First-principles data

crystal & system & method & remark & result \\
\hline
reaction AlH(N(CH3)2)2* → Al(N(CH3)2)2* + H* on Al/Cu-terminated θ-CuAl2(101) & - & harmonic transition-state theory on RPBE//rev-vdW-DF2 & - & log10 of the forward rate constant in s⁻¹ (200 °C) 11.5; log10 of the forward rate constant in s⁻¹ (300 °C) 12.1; log10 of the forward rate constant in s⁻¹ (400 °C) 12.5; log10 of the backward rate constant in s⁻¹ (300 °C, per site at unit coverages) 12.1; log10 of the reaction probability per collision from the gas (300 °C) -0.6 \\
reaction Ni(tmeda)Cl2* + H* → Ni(tmeda)Cl* + HCl* on Al/Ni-terminated NiAl(110) precovered with 11.0 H per nm² & 1.64 nm² cell, tmeda: tetramethylethylenediamine & harmonic transition-state theory on RPBE//rev-vdW-DF2 & may be too fast, as any rise to the separated fragments isn't counted & log10 of the forward rate constant in s⁻¹ (200 °C, per site at unit coverages) 2.5; log10 of the forward rate constant in s⁻¹ (300 °C, per site at unit coverages) 4.4; log10 of the forward rate constant in s⁻¹ (400 °C, per site at unit coverages) 5.7 \\
elementary step C$_2$H$_6$* + * → C$_2$H$_5$* + H* on Rh(100) & - & harmonic transition-state theory on optB88-vdW//rev-vdW-DF2 & the same calculation in rev-vdW-DF2 missed its lab check on barriers & log10 of the forward rate constant in s⁻¹ (200 °C) 7.5; log10 of the forward rate constant in s⁻¹ (300 °C) 8.3; log10 of the forward rate constant in s⁻¹ (400 °C) 8.8; log10 of the backward rate constant in s⁻¹ (300 °C, per site at unit coverages) 8.3; log10 of the reaction probability per collision from the gas (300 °C) -2.8 \\
reaction Mo((CH3)3CN)2(N(CH3)2)2* → Mo(CH3C(CH2)(CH3)N)((CH3)3CN)(N(CH3)2)2* + H* on Mo(110) precovered with 2.3 (CH3)3CN per nm² & 1.75 nm² of surface per periodic cell & harmonic transition-state theory on rev-vdW-DF2 & this method missed its lab check on clean surfaces' barriers; may be too fast, as any rise to the separated fragments isn't counted & log10 of the forward rate constant in s⁻¹ (200 °C) 7.5; log10 of the forward rate constant in s⁻¹ (300 °C) 8.6; log10 of the forward rate constant in s⁻¹ (400 °C) 9.3 \\
the reaction H2O* → OH* + H* on Ir(211) precovered with 1.6 hfac per nm² & 1.82 nm² cell, hfac: hexafluoroacetylacetonate & harmonic transition-state theory on optB88-vdW//rev-vdW-DF2 & the same calculation in rev-vdW-DF2 missed its lab check on clean surfaces' barriers & log10 of the forward rate constant in s⁻¹ (200 °C) 5.6; log10 of the forward rate constant in s⁻¹ (300 °C) 7.0; log10 of the forward rate constant in s⁻¹ (400 °C) 8.0; log10 of the backward rate constant in s⁻¹ (300 °C, per site at unit coverages) 2.6 \\
surface reaction CH$_3$C(CH$_2$)NC(CH$_2$)NC(CH$_2$)CH$_3$* → CH$_3$C(CH)NC(CH$_2$)NC(CH$_2$)CH$_3$* + H* over η2-CuAl(001) (Al/Cu termination, b < c < a setting) & - & harmonic transition-state theory on r2SCAN+rVV10//rev-vdW-DF2 & the same calculation in rev-vdW-DF2 missed its lab check on barriers & log10 of the forward rate constant in s⁻¹ (200 °C) 1.9; log10 of the forward rate constant in s⁻¹ (300 °C) 3.9; log10 of the forward rate constant in s⁻¹ (400 °C) 5.3; log10 of the backward rate constant in s⁻¹ (300 °C, per site at unit coverages) 3.4 \\
CH$_3$OH* dissociating to CH$_3$* + OH* on Ru(0001) carrying 1.9 preadsorbed (Cp) per square nanometre & 1.59 nm² of surface per periodic cell & harmonic transition-state theory on r2SCAN+rVV10//rev-vdW-DF2 & the same calculation in rev-vdW-DF2 missed its lab check on clean surfaces' barriers & log10 of the forward rate constant in s⁻¹ (200 °C) -4.5; log10 of the forward rate constant in s⁻¹ (300 °C) -1.3; log10 of the forward rate constant in s⁻¹ (400 °C) 0.9; log10 of the backward rate constant in s⁻¹ (300 °C, per site at unit coverages) -11.0; log10 of the reaction probability per collision from the gas (300 °C, if the layer doesn't block it) -11.3 \\
CoH(PF$_3$)$_4$(ads) → Co(PF$_3$)$_4$(ads) + H(ads) on Si-terminated CoSi$_2$(111), CH$_3$-precovered at 4.0 nm⁻² & 1.49 nm² of surface per periodic cell & harmonic transition-state theory on optB88-vdW//rev-vdW-DF2 & the same calculation in rev-vdW-DF2 missed its lab check on clean surfaces' barriers; the saddle has no imaginary mode on a rigid slab; may be too fast, as any rise to the separated fragments isn't counted & log10 of the forward rate constant in s⁻¹ (200 °C) 10.1; log10 of the forward rate constant in s⁻¹ (300 °C) 10.5; log10 of the forward rate constant in s⁻¹ (400 °C) 10.8; log10 of the reaction probability per collision from the gas (300 °C, if the layer doesn't block it) -0.4 \\
reaction Ni(EtCp)* → Ni* + (EtCp)* on Al-terminated Ni2Al3(10-11) & - & harmonic transition-state theory on r2SCAN+rVV10//rev-vdW-DF2 & the same calculation in rev-vdW-DF2 missed its lab check on barriers; the surface itself rearranges; DFT didn't follow the whole path & log10 of the forward rate constant in s⁻¹ (200 °C) -10.1; log10 of the forward rate constant in s⁻¹ (300 °C) -6.2; log10 of the forward rate constant in s⁻¹ (400 °C) -3.4 \\
SiH* → H* + Si* on Pt(111) & - & harmonic transition-state theory on r2SCAN+rVV10//rev-vdW-DF2 & the same calculation in rev-vdW-DF2 missed its lab check on barriers & log10 of the forward rate constant in s⁻¹ (200 °C) 4.4; log10 of the forward rate constant in s⁻¹ (300 °C) 6.0; log10 of the forward rate constant in s⁻¹ (400 °C) 7.0; log10 of the backward rate constant in s⁻¹ (300 °C, per site at unit coverages) 5.5 \\
reaction Ru(C6H6)(chd)* → Ru(chd)* + C6H6* on Al/Ru-terminated RuAl(110) & chd: 1,3-cyclohexadiene & harmonic transition-state theory on optB88-vdW//rev-vdW-DF2 & the same calculation in rev-vdW-DF2 missed its lab check on barriers; the path may rise further; only an estimate, as no saddle converged & log10 of the forward rate constant in s⁻¹ (200 °C) -2.1; log10 of the forward rate constant in s⁻¹ (300 °C) 0.3; log10 of the forward rate constant in s⁻¹ (400 °C) 2.0; log10 of the backward rate constant in s⁻¹ (300 °C, per site at unit coverages) -17.4; log10 of the reaction probability per collision from the gas (300 °C) -7.8 \\
reaction Zr(CH3)CpCl2* + H* → ZrCpCl2* + CH4* on Al-terminated D023-ZrAl3(110) & - & harmonic transition-state theory on optB88-vdW//rev-vdW-DF2 & the same calculation in rev-vdW-DF2 missed its lab check on barriers & log10 of the forward rate constant in s⁻¹ (200 °C, per site at unit coverages) 3.8; log10 of the forward rate constant in s⁻¹ (300 °C, per site at unit coverages) 5.4; log10 of the forward rate constant in s⁻¹ (400 °C, per site at unit coverages) 6.5; log10 of the backward rate constant in s⁻¹ (300 °C, per site at unit coverages) -2.2 \\
dissociation of adsorbed AlH(CH$_3$)$_2$ into adsorbed AlH(CH$_3$) and CH$_3$ on mixed Al/Co-terminated CoAl(110) precovered with 14.3 aluminum atoms per nm² & 0.91 nm² of surface per periodic cell & harmonic transition-state theory on optB88-vdW//rev-vdW-DF2 & the same calculation in rev-vdW-DF2 missed its lab check on clean surfaces' barriers; it may split as it lands & log10 of the forward rate constant in s⁻¹ (200 °C) 11.2; log10 of the forward rate constant in s⁻¹ (300 °C) 11.5; log10 of the forward rate constant in s⁻¹ (400 °C) 11.7 \\
reaction C2H2* → 2 CH* on Si-terminated ZrSi2(021) (axes c < a < b) & - & harmonic transition-state theory on rev-vdW-DF2 & this method missed its lab check on barriers & log10 of the forward rate constant in s⁻¹ (200 °C) 1.5; log10 of the forward rate constant in s⁻¹ (300 °C) 3.6; log10 of the forward rate constant in s⁻¹ (400 °C) 5.1; log10 of the backward rate constant in s⁻¹ (300 °C, per site at unit coverages) -2.6; log10 of the reaction probability per collision from the gas (300 °C) 0.0 \\
the reaction NiCl2* + SiI3* → NiCl* + SiClI3* on Ni/Si-terminated NiSi(010) (axes b < a < c) & - & harmonic transition-state theory on RPBE//rev-vdW-DF2 & an adsorbate has partly split; a reactant or product has no intact minimum; further bonds break past the saddle & log10 of the forward rate constant in s⁻¹ (200 °C, per site at unit coverages) 7.7; log10 of the forward rate constant in s⁻¹ (300 °C, per site at unit coverages) 8.6; log10 of the forward rate constant in s⁻¹ (400 °C, per site at unit coverages) 9.2 \\